Simulation summary

LAK on r2SCAN geometries predicts that a Ga atom (neighbours O at 1.81, 1.87, 1.89 and 1.90 Å; nearest metal Ga at 2.97 Å; 2.11 Å from the defect) at an O vacancy (charge +2; the missing O was bonded to 2 In and 1 Ga; nearest metals Ga at 2.1 Å, In at 2.4 Å, In at 2.8 Å, Ga at 3.5 Å and In at 3.8 Å) in amorphous InGaZnO4 (cooled at 270 K/ps) (remark: such values missed their lab check; a learned potential made the glass; includes a lasting rearrangement of the glass) has a nuclear quadrupole coupling constant C_Q of ⁷¹Ga of 36.5 MHz and a η_Q of 0.38.